Computed values

Calculations on the reaction O-H* + O-Hf(OH)3* → (O)2Hf(OH)2* + H2O (condensation; following O-H* + HfCl4 → O-HfCl3* + HCl and then O-HfCl3* + H2O → O-HfCl2(OH)* + HCl and then O-HfCl2(OH)* + H2O → O-HfCl(OH)2* + HCl and then O-HfCl(OH)2* + H2O → O-Hf(OH)3* + HCl; the grafted Hf is bonded to one O and two OH of the surface) on hydroxylated α-Al2O3(0001) surface (15.3 bridging OH nm⁻²) (1.37 nm² slab cell) with transition-state theory on rev-vdW-DF2//r2SCAN+rVV10 (remark: not checked against measurements; the products lie above the transition state) yield a log k (base 10, s⁻¹), 100 °C of 6.7, a log k (base 10, s⁻¹), 200 °C of 8.1, a log k (base 10, s⁻¹), 300 °C of 8.9 and a log k (base 10, s⁻¹), 400 °C of 9.5.
Calculations on a boron interstitial (B_i) in cubic CaF2 with DD-RSH-CAM (remark: a lower state may be missing; the host's gap may be too wide; this method missed its lab check) yield a transition level ε(3+/+) measured from the VBM of 8.82 eV, a transition level ε(3+/+) measured down from the CBM of 4.52 eV, a transition level ε(+/0) measured from the VBM of 9.51 eV, a donor ionization energy (+/0) of 3.83 eV, an acceptor ionization energy (0/−) of 10.00 eV and a transition level ε(0/−) measured down from the CBM of 3.34 eV.